Within r2SCAN+rVV10, a surface Co atom (bonded to 9 Co, and to C and Al of the adsorbate; 0.1 Å above the adsorbate-free surface's top heavy atom) beside intact adsorbed AlMe2Cl on pristine Co(0001) (θ = 1.19 nm⁻²) (remark: partly dissociated, with a bond stretched by over 18%; at best metastable, as a reacted form is lower) is found to have a minimum Co–Co bond length of 2.41 Å, a longest Co–Co bond of 2.55 Å, a bond length between surface Co and adsorbate C of 2.11 Å and a bond length between surface Co and adsorbate Al of 2.38 Å.